[PBEsol] hexagonal PtTe (#186): density of states within about 0.2 eV of the Fermi level = 0.778 states/eV per atom, mean Fermi velocity = 5.670 10⁵ m/s, energy relative to the R-3m structure = 315.3 meV/atom
[WC] D019 Ti3Sn: density of states within about 0.2 eV of the Fermi level = 1.030 states/eV per atom